DFT results

Formula, Case, Theory, Length of the shortest adsorbate-to-surface O-Al bond [Å], Largest change in C-O bond length on adsorption [Å], Largest change in Si-O bond length on adsorption [Å]
Si(OEt)4 adsorbed on bare Al(111), "adsorbed as the whole molecule, 0.91 per square nanometre", r2SCAN+rVV10, 2.27, 0.048, 0.034